## Au2IrHf in P4/mmm
HSE results
computed band-gap energy: 0.0 eV